- fluorinated monoclinic HfO2(-111), with 18.3 F per nm², ligand transfer F* + B(OCH3)3 → OCH3* + BF(OCH3)2, which hands OCH3 to a top Hf atom (originally bonded to 5 F and 3 O), 1.31 nm² cell: transition-state theory on r2SCAN+rVV10 (remark: this method missed its lab check on barriers; a higher saddle may lie on the way; the barrier may be largely the molecule's release from another site; the starting site has a lower form; the surface is metastable, as it has a lower form) log10 of the rate of crossing the barrier in s⁻¹ (from the gas at 1 Torr, per free site, 150 °C) -1.3, log10 of the rate of crossing the barrier in s⁻¹ (from the gas at 1 Torr, per free site, 250 °C) -1.2, log10 of the rate of crossing the barrier in s⁻¹ (from the gas at 1 Torr, per free site, 350 °C) -1.0, log10 of the rate constant of crossing the barrier in s⁻¹ (from the adsorbed state, 150 °C) 2.5, log10 of the rate constant of crossing the barrier in s⁻¹ (from the adsorbed state, 250 °C) 4.6, log10 of the rate constant of crossing the barrier in s⁻¹ (from the adsorbed state, 350 °C) 6.1
- Si0.5Ge0.5(100)-(2×1):H (one H per dimer atom), etch step (*Ge)2(*SiH)Ge• + CH3F(g) → (*Ge)2(*SiH)GeF + CH3(g) (the dangling bond taking F from CH3F), simulation cell of 1.22 nm²: transition-state theory on HSE06-D3(BJ)//r2SCAN+rVV10 with a ωB97M-V cluster correction (remark: r2SCAN+rVV10 missed its lab check on barriers; one random arrangement of the alloy; semilocal DFT tends to lower or remove radicals' barriers) log10 of the rate of crossing the barrier in s⁻¹ (from the gas at 1 Torr, per free site, 25 °C) -16.1, log10 of the rate of crossing the barrier in s⁻¹ (from the gas at 1 Torr, per free site, 250 °C) -7.4, log10 of the rate of crossing the barrier in s⁻¹ (from the gas at 1 Torr, per free site, 600 °C) -2.4, log10 of the rate constant of crossing the barrier in s⁻¹ (from the adsorbed state, 25 °C) -9.8, log10 of the rate constant of crossing the barrier in s⁻¹ (from the adsorbed state, 250 °C) 0.0
- otherwise H-covered Si(001) with a (2×1) reconstruction, reaction SiH2I2(g) → SiH2I* + I* (dissociative adsorption) at neighbouring atoms of two dimers in one row (bare Si and bare Si), A = 2.36 nm² per surface cell: transition-state theory on r2SCAN+rVV10 (remark: this method missed its lab check on barriers; a barrierless path may exist) log10 of the rate of crossing the barrier in s⁻¹ (from the gas at 1 Torr, per free site, 400 °C) 3.6, log10 of the rate of crossing the barrier in s⁻¹ (from the gas at 1 Torr, per free site, 600 °C) 2.9, log10 of the rate of crossing the barrier in s⁻¹ (from the gas at 1 Torr, per free site, 800 °C) 2.6, log10 of the rate of crossing the barrier in s⁻¹ (from the gas at 1 Torr, per free site, 1000 °C) 2.4
- α-cristobalite SiO2(101) surface with 4.9 single silanols/nm², etch step (*CH2)2(*O)SiF + H(g) → (*CH2)2SiF• + *OH (H• breaking the Si-O back bond, from the O side; CH2 in place of two of the site's O neighbours), simulation cell of 1.63 nm²: transition-state theory on RPBE//r2SCAN+rVV10 (remark: r2SCAN+rVV10 missed its lab check on barriers; a lower path may exist; semilocal DFT tends to lower or remove radicals' barriers) log10 of the rate of crossing the barrier in s⁻¹ (from the gas at 1 Torr, per free site, 25 °C) -24.0, log10 of the rate of crossing the barrier in s⁻¹ (from the gas at 1 Torr, per free site, 250 °C) -11.4, log10 of the rate of crossing the barrier in s⁻¹ (from the gas at 1 Torr, per free site, 600 °C) -4.7
- otherwise bare GaSb(110), reaction H2(g) + CH3* → H* + CH4(g) (exchange with a surface group; the molecule's H atom bonds to the surface group's C atom, and the rest of the molecule stays on the surface) at a surface Ga atom, neighbouring Sb atom carrying H, lateral cell area 1.58 nm²: transition-state theory on RPBE//r2SCAN+rVV10 (remark: not checked against measurements) log10 of the rate of crossing the barrier in s⁻¹ (from the gas at 1 Torr, per free site, 400 °C) -8.8, log10 of the rate of crossing the barrier in s⁻¹ (from the gas at 1 Torr, per free site, 550 °C) -6.6, log10 of the rate of crossing the barrier in s⁻¹ (from the gas at 1 Torr, per free site, 700 °C) -5.0
- clean Ge(001)-2×1, reaction GeH3SiH3(g) → GeH2SiH3* + H* (dissociative adsorption) at neighbouring atoms of two dimers in one row (bare Ge and bare Ge), 2.56 nm² cell: transition-state theory on rev-vdW-DF2//r2SCAN+rVV10 (remark: r2SCAN+rVV10 missed its lab check on barriers) log10 of the rate of crossing the barrier in s⁻¹ (from the gas at 1 Torr, per free site, 300 °C) 0.3, log10 of the rate of crossing the barrier in s⁻¹ (from the gas at 1 Torr, per free site, 400 °C) 0.4, log10 of the rate of crossing the barrier in s⁻¹ (from the gas at 1 Torr, per free site, 500 °C) 0.5, log10 of the rate constant of crossing the barrier in s⁻¹ (from the adsorbed state, 300 °C) 7.4, log10 of the rate constant of crossing the barrier in s⁻¹ (from the adsorbed state, 400 °C) 8.1, log10 of the rate constant of crossing the barrier in s⁻¹ (from the adsorbed state, 500 °C) 8.6
- β-Si3N4(0001) slab with 6.0 NH2 and 6.0 NH surface sites per nm², reaction Si-N-H* + AlMe3 → Si-N-AlMe2* + CH4 (next cycle's ligand exchange; following N-H* + SiCl4 → N-SiCl3* + HCl and then N-SiCl3* + NH3 → N-SiCl2(NH2)* + HCl and then N-SiCl2(NH2)* + NH3 → N-SiCl(NH2)2* + HCl and then N-SiCl(NH2)2* + NH3 → N-Si(NH2)3* + HCl; the grafted Si is bonded to one NH of the surface), in-plane supercell area of 1.50 nm²: transition-state theory on HSE06-D3(BJ)//r2SCAN+rVV10 with a ωB97M-V cluster correction (remark: r2SCAN+rVV10 missed its lab check on barriers) log10 of the rate of crossing the barrier in s⁻¹ (from the gas at 1 Torr, per free site, 400 °C) 0.7, log10 of the rate constant of crossing the barrier in s⁻¹ (from the adsorbed state, 100 °C) -5.9, log10 of the rate constant of crossing the barrier in s⁻¹ (from the adsorbed state, 200 °C) -2.2, log10 of the rate constant of crossing the barrier in s⁻¹ (from the adsorbed state, 300 °C) 0.2, log10 of the rate constant of crossing the barrier in s⁻¹ (from the adsorbed state, 400 °C) 2.0
- H-covered diamond(001)-2×1, reaction SiH3(g) + H* → SiH4(g) (abstraction by a radical) at a surface C atom, 1.01 nm² cell: transition-state theory on rev-vdW-DF2//r2SCAN+rVV10 (remark: r2SCAN+rVV10 missed its lab check on barriers) log10 of the rate of crossing the barrier in s⁻¹ (from the gas at 1 Torr, per free site, 700 °C) 1.6, log10 of the rate of crossing the barrier in s⁻¹ (from the gas at 1 Torr, per free site, 900 °C) 2.1, log10 of the rate of crossing the barrier in s⁻¹ (from the gas at 1 Torr, per free site, 1100 °C) 2.5
- amorphous Si2N2O with NH2, OH and NH surface densities of 1.7, 3.4 and 3.4 nm⁻², respectively, etch step (*NH)2(*O)SiF + HCl(g) → (*NH)2SiClF + *OH (HCl breaking the Si-O back bond), reactant geometry at the Si center: r(Si-F) = 1.59 Å, r(Si-O) = 1.64 Å, r(Si-N) = 1.69, 1.71 Å, the 1.64 Å bond dissociates, in-plane cell area 1.18 nm²: transition-state theory on HSE06-D3(BJ)//r2SCAN+rVV10 (remark: r2SCAN+rVV10 missed its lab check on barriers; a higher saddle may lie on the way; its edge-sharing tetrahedra may be unusually reactive; one patch of a glass that a learned potential made; one site of one small amorphous model; the surface is metastable, as it has a lower form) log10 of the rate of crossing the barrier in s⁻¹ (from the gas at 1 Torr, per free site, 250 °C) -8.7, log10 of the rate of crossing the barrier in s⁻¹ (from the gas at 1 Torr, per free site, 600 °C) -4.2
- 3C-SiC(001)-2×1, otherwise covered with H, reaction SiCl2(g) + CH3* → CH2(SiHCl2)* (insertion in a surface bond) at a surface Si atom, neighbouring Si atom carrying H, lateral cell area 1.52 nm²: transition-state theory on RPBE//r2SCAN+rVV10 (remark: not checked against measurements) log10 of the rate of crossing the barrier in s⁻¹ (from the gas at 1 Torr, per free site, 1100 °C) -5.9, log10 of the rate of crossing the barrier in s⁻¹ (from the gas at 1 Torr, per free site, 1350 °C) -4.6, log10 of the rate of crossing the barrier in s⁻¹ (from the gas at 1 Torr, per free site, 1600 °C) -3.6
- GaF3(01-12) with one added GaF3 unit, ligand transfer F* + SiCl4 → Cl* + SiFCl3, which hands Cl to the added Ga atom (originally bonded to 6 F), 2.01 nm² cell: transition-state theory on HSE06-D3(BJ)//r2SCAN+rVV10 (remark: r2SCAN+rVV10 missed its lab check on barriers; the barrier may be largely the molecule's release from another site) log10 of the rate of crossing the barrier in s⁻¹ (from the gas at 1 Torr, per free site, 150 °C) -1.0, log10 of the rate of crossing the barrier in s⁻¹ (from the gas at 1 Torr, per free site, 250 °C) -0.6, log10 of the rate of crossing the barrier in s⁻¹ (from the gas at 1 Torr, per free site, 350 °C) -0.2, log10 of the rate constant of crossing the barrier in s⁻¹ (from the adsorbed state, 150 °C) 4.0, log10 of the rate constant of crossing the barrier in s⁻¹ (from the adsorbed state, 250 °C) 5.6, log10 of the rate constant of crossing the barrier in s⁻¹ (from the adsorbed state, 350 °C) 6.7
- H-precovered InN(0001), reaction SiH2Cl2(g) + H* → SiH2Cl* + HCl(g) (exchange with a surface group; the molecule's Cl atom bonds to the surface group's H atom, and the rest of the molecule stays on the surface) at a surface In atom, fractional H surface coverage 0.75, slab supercell with 1.30 nm² surface area per side: transition-state theory on HSE06-D3(BJ)//r2SCAN+rVV10 (remark: not checked against measurements; other bonds change too; the products lie above the transition state) log10 of the rate of crossing the barrier in s⁻¹ (from the gas at 1 Torr, per free site, 400 °C) 1.8, log10 of the rate of crossing the barrier in s⁻¹ (from the gas at 1 Torr, per free site, 550 °C) 1.9, log10 of the rate of crossing the barrier in s⁻¹ (from the gas at 1 Torr, per free site, 700 °C) 1.9
- hydroxylated hexagonal La2O3(0001) surface with 10.0 OH/nm², reaction OH* + N2H4 → NHNH2* + H2O (surface group's replacement), A = 1.20 nm² per surface cell: transition-state theory on rev-vdW-DF2//r2SCAN+rVV10 (remark: not checked against measurements; the barrier may be largely the molecule's release from another site; the products lie above the transition state; the saddle may be that of another motion) log10 of the rate of crossing the barrier in s⁻¹ (from the gas at 1 Torr, per free site, 100 °C) -3.6, log10 of the rate of crossing the barrier in s⁻¹ (from the gas at 1 Torr, per free site, 200 °C) -2.6, log10 of the rate of crossing the barrier in s⁻¹ (from the gas at 1 Torr, per free site, 300 °C) -2.0, log10 of the rate of crossing the barrier in s⁻¹ (from the gas at 1 Torr, per free site, 400 °C) -1.5, log10 of the rate constant of crossing the barrier in s⁻¹ (from the adsorbed state, 100 °C) -1.4, log10 of the rate constant of crossing the barrier in s⁻¹ (from the adsorbed state, 200 °C) 1.5
- adsorbate-free AlAs(110), reaction H2S(g) → SH* + H* (dissociative adsorption; SH goes to the Al atom and H to the As atom) at two bonded surface atoms (bare Al and bare As), in-plane supercell area of 1.36 nm²: transition-state theory on rev-vdW-DF2//r2SCAN+rVV10 (remark: r2SCAN+rVV10 missed its lab check on barriers) log10 of the rate of crossing the barrier in s⁻¹ (from the gas at 1 Torr, per free site, 400 °C) 3.5, log10 of the rate of crossing the barrier in s⁻¹ (from the gas at 1 Torr, per free site, 550 °C) 3.4, log10 of the rate of crossing the barrier in s⁻¹ (from the gas at 1 Torr, per free site, 700 °C) 3.3, log10 of the rate constant of crossing the barrier in s⁻¹ (from the adsorbed state, 400 °C) 7.3, log10 of the rate constant of crossing the barrier in s⁻¹ (from the adsorbed state, 550 °C) 8.4, log10 of the rate constant of crossing the barrier in s⁻¹ (from the adsorbed state, 700 °C) 9.2
- clean AlN(10-10), reaction N2H4(g) → NH2* + NH2* (dissociative adsorption; NH2 goes to the Al atom and NH2 to the N atom) at two top atoms that face each other across a trough (bare Al and bare N), 1.23 nm² cell: transition-state theory on HSE06-D3(BJ)//r2SCAN+rVV10 (remark: r2SCAN+rVV10 missed its lab check on barriers) log10 of the rate of crossing the barrier in s⁻¹ (from the gas at 1 Torr, per free site, 1100 °C) 2.0, log10 of the rate of crossing the barrier in s⁻¹ (from the gas at 1 Torr, per free site, 1350 °C) 2.2, log10 of the rate of crossing the barrier in s⁻¹ (from the gas at 1 Torr, per free site, 1600 °C) 2.4, log10 of the rate constant of crossing the barrier in s⁻¹ (from the adsorbed state, 1100 °C) 4.6, log10 of the rate constant of crossing the barrier in s⁻¹ (from the adsorbed state, 1350 °C) 6.3, log10 of the rate constant of crossing the barrier in s⁻¹ (from the adsorbed state, 1600 °C) 7.5
- otherwise bare GaN(11-20), reaction H2(g) + C2H5* → H* + C2H6(g) (exchange with a surface group; the molecule's H atom bonds to the surface group's C atom, and the rest of the molecule stays on the surface) at a surface Ga atom, neighbouring N atom carrying H, lateral cell area 1.14 nm²: transition-state theory on r2SCAN+rVV10 (remark: not checked against measurements) log10 of the rate of crossing the barrier in s⁻¹ (from the gas at 1 Torr, per free site, 700 °C) -1.4, log10 of the rate of crossing the barrier in s⁻¹ (from the gas at 1 Torr, per free site, 900 °C) -0.6, log10 of the rate of crossing the barrier in s⁻¹ (from the gas at 1 Torr, per free site, 1100 °C) 0.0